Computed values

Compound, Space group, Method, Remark, Highest Γ-point phonon frequency [cm⁻¹]
ZrSiC2, No. 186, GGA-PBEsol, without LO-TO splitting, 797
HfZrN, No. 65, GGA-PBE, without LO-TO splitting, 544